Relaxed structures from a DFT study of the aqueous cleavage of the Si-O bond of Si(OSiH3)(OH)2-OH (a cluster model of SiO2) by HF with H3PO4; 3 further explicit waters, its parts already together

They can include metastable forms and fragments. Learned potentials proposed many of the starting structures.

The reactants' complex (1 F, 16 H, 11 O, 1 P and 2 Si atoms, singlet), relaxed in B3LYP-D4 in a continuum of water:
31
pbc="F F F"
O 0.455 -2.649 0.851
Si -0.036 -1.224 1.46
O 1.169 -0.199 1.849
O -0.832 -1.571 2.827
Si -1.863 -1.099 4.02
O -1.039 -0.53 0.35
F 2.023 -2.592 -1.333
O 0.113 -0.624 -4.449
P 0.184 -0.116 -2.942
O -0.115 1.356 -2.985
O -0.96 -0.951 -2.238
O 1.526 -0.468 -2.311
O 2.284 1.117 -0.247
O 0.366 2.71 -0.931
O -1.593 2.106 0.721
H 1.038 -2.66 0.058
H 1.639 0.279 1.12
H -1.15 -0.219 4.977
H -3.01 -0.366 3.433
H -2.343 -2.313 4.717
H -1.3 0.415 0.492
H 1.798 -1.688 -1.783
H 0.316 -1.567 -4.575
H 0.128 2.187 -1.809
H -1.007 -0.82 -1.24
H 3.215 1.39 -0.25
H 2.153 0.521 -1.03
H -0.388 2.548 -0.282
H 1.174 2.207 -0.572
H -2.475 2.421 0.462
H -1.471 2.399 1.64

The products' complex (1 F, 16 H, 11 O, 1 P and 2 Si atoms, singlet), relaxed in B3LYP-D4 in a continuum of water:
31
pbc="F F F"
O -1.567 -0.194 0.752
Si -1.811 -0.594 -0.806
O -1.086 0.424 -1.837
O -1.33 -2.094 -1.113
Si -0.631 -3.223 -2.097
O 1.625 0.658 -1.011
F -3.401 -0.501 -1.016
O 1.585 2.452 0.789
P 0.548 2.55 1.955
O 0.632 3.853 2.644
O -0.899 2.334 1.332
O 0.797 1.361 2.957
O 2.358 -1.729 0.202
O 0.513 -1.098 2.063
O -1.358 3.003 -1.402
H -0.82 -0.635 1.257
H -1.24 1.414 -1.737
H 0.594 -3.723 -1.432
H -0.289 -2.605 -3.398
H -1.593 -4.331 -2.29
H 1.878 -0.219 -0.643
H 0.733 0.419 2.608
H 1.543 1.686 0.097
H 0.413 -1.789 2.735
H -1.172 1.391 1.134
H 0.736 0.538 -1.405
H 2.222 -2.563 -0.277
H 3.287 -1.746 0.487
H 1.218 -1.404 1.434
H -1.238 3.004 -0.43
H -2.247 3.36 -1.55

The reactants' complex (1 F, 16 H, 11 O, 1 P and 2 Si atoms, singlet), relaxed in B3LYP-D4 in a continuum of water:
31
pbc="F F F"
O -0.033 0.607 3.536
Si -0.657 0.77 2.039
O 0.147 1.981 1.304
O -0.555 -0.603 1.177
Si -1.296 -2.046 0.873
O -2.274 1.064 2.131
F 2.549 0.098 2.674
O 0.006 -0.492 -2.133
P 0.379 1.029 -2.195
O -0.664 1.827 -1.35
O 1.767 1.334 -1.772
O 0.03 1.495 -3.673
O -3.018 1.137 -0.688
O 1.867 -2.142 -1.297
O 2.87 -0.097 0.296
H 0.932 0.439 3.523
H -0.052 2.12 0.355
H -1.95 -2.543 2.107
H -0.267 -3.012 0.431
H -2.314 -1.872 -0.189
H -2.967 1.1 0.291
H 0.56 1.074 -4.372
H 0.726 -1.124 -1.812
H 2.511 -2.369 -1.988
H 2.465 0.565 -0.316
H -2.593 1.848 2.603
H -1.625 1.484 -1.193
H -3.286 0.245 -0.963
H 1.526 -2.99 -0.97
H 2.571 -0.955 -0.08
H 2.646 0.029 1.651

An intermediate (1 F, 16 H, 11 O, 1 P and 2 Si atoms, singlet), relaxed in B3LYP-D4 in a continuum of water:
31
pbc="F F F"
O -1.938 -2.584 1.084
Si -1.003 -1.211 1.137
O 0.516 -1.202 1.892
O -0.266 -1.598 -0.412
Si -0.776 -2.561 -1.652
O -1.568 0.247 0.485
F -1.684 -0.749 2.675
O 1.968 2.207 -2.195
P 1.258 1.539 -0.981
O 1.642 2.246 0.278
O 1.675 0.023 -0.981
O -0.281 1.588 -1.293
O -0.934 1.699 3.703
O 1.31 1.18 2.566
O 1.654 1.037 -4.478
H -2.547 -2.699 1.828
H 0.772 1.208 -4.847
H -0.626 -3.999 -1.325
H 0.089 -2.243 -2.816
H -2.188 -2.285 -2.01
H -0.853 1.081 -0.619
H -2.038 0.822 1.107
H 1.834 1.749 -3.097
H 1.434 1.648 1.655
H 0.933 -0.644 -0.78
H -1.472 2.401 3.305
H 1.22 -1.576 1.341
H -1.359 0.857 3.43
H 0.455 1.53 3.012
H 1.083 0.213 2.346
H 1.689 0.074 -4.358

An intermediate (1 F, 16 H, 11 O, 1 P and 2 Si atoms, singlet), relaxed in B3LYP-D4 in a continuum of water:
31
pbc="F F F"
O -0.582 -0.817 1.487
Si -0.808 -1.171 -0.119
O -0.14 -0.189 -1.299
O -1.445 -2.607 -0.58
Si -2.915 -3.215 -1.022
O 0.864 -2.052 -0.014
F -2.307 -0.335 -0.179
O 0.173 3.412 -0.909
P 1.447 2.842 -0.187
O 2.583 3.786 -0.262
O 0.948 2.49 1.256
O 1.846 1.482 -0.902
O 3.076 -0.706 0.309
O 1.701 0.375 2.472
O -2.187 2.462 -0.342
H 0.902 -0.155 2.244
H -0.777 0.388 -1.75
H -3.887 -3.083 0.09
H -2.714 -4.647 -1.34
H -3.431 -2.507 -2.218
H 1.731 -1.535 0.103
H 1.093 0.831 -1.05
H -0.72 2.991 -0.672
H 2.403 -0.031 1.922
H -1.29 -0.285 1.88
H 1.014 -2.706 -0.717
H 3.906 -1.117 0.024
H 2.971 0.118 -0.212
H 1.322 1.656 1.733
H -2.499 2.833 0.498
H -2.28 1.494 -0.244
